DFT results

Zr8Rh (space group I4/mmm) by DFT (r2SCAN) -> ε2^inter(3 eV) 13, ε2^inter(5 eV) 9.5